First-principles data

amorphous InGaZnO4, H atom (neighbours Ga at 1.61 Å (which has 3 O), Zn at 1.83 Å (3 O); nearest O at 2.61 and 2.66 Å) at an O vacancy holding one H (charge +1; as H on metal; the missing O was bonded to 2 Ga and 2 Zn; nearest metals Zn at 1.7 Å, Ga at 1.7 Å, Ga at 2.3 Å, Zn at 2.6 Å and Zn at 3.6 Å)
functional: r2SCAN meta-GGA
remark: such values missed their lab check, which had only other elements; a learned potential made the glass
²H quadrupole coupling constant C_Q: 0.076 MHz
EFG tensor asymmetry: 0.23